DFT results

crystal & space group & theory & elastic modulus C44 [GPa] & isotropic Poisson ratio (VRH) \\
\hline
Zr2TiS3Se3 & No. 156 & MACE-MPA-0+D3(BJ) (machine-learned potential) & 7.10 & 0.281 \\